Within transition-state theory on r2SCAN+rVV10, a single Ir adatom at a close-packed step on the Cu(100) surface (remark: this method missed its lab check on barriers; the adatom is metastable, as it's lower once it enters or rearranges the surface) is found to have a ledge-diffusion hop rate per path along the step bottom at 25 °C of 170 s⁻¹, a ledge-diffusion hop rate per path along the step bottom at 100 °C of 19000 s⁻¹, a ledge-diffusion hop rate per path along the step bottom at 250 °C of 4.3e+06 s⁻¹ and a ledge-diffusion hop rate per path along the step bottom at 400 °C of 8.5e+07 s⁻¹.